HISS predicts that oxygen vacancy with 2 incorporated hydrogen atoms near the interface of amorphous Al2O3 on amorphous SiO2 (d_int = 0.6 Å (in a-Al2O3, from interface #1)) (remark: one site in one model; a metastable level in HSE06; includes a wider rearrangement of the stack; the same calculation in HSE06 missed its lab check) has a Fermi level above the amorphous Al2O3 VBM at which charge states +2 and +1 have equal formation energy of 5.61 eV and a Fermi level above the amorphous Al2O3 VBM at which charge states +1 and 0 have equal formation energy of 2.03 eV.